crystal & symmetry & system & functional & result \\
\hline
MgIn$_2$SnAs$_4$ & #121 & temperature: 600 K & r2SCAN+rVV10 & a-axis phonon thermal conductivity κ$_{ph}$ 5.5 W m⁻¹ K⁻¹; κ$_{lat}$ (b axis) 5.5 W m⁻¹ K⁻¹; κ$_L$ along c 5.5 W m⁻¹ K⁻¹ \\
La$_2$ScTaO$_7$ & #74 & temperature: 300 K & r2SCAN & frequency at which the normalised accumulated lattice thermal conductivity for 100 nm crystallites reaches 50% 77 cm⁻¹; frequency at which the normalised accumulated lattice thermal conductivity for 100 nm crystallites reaches 90% 343 cm⁻¹ \\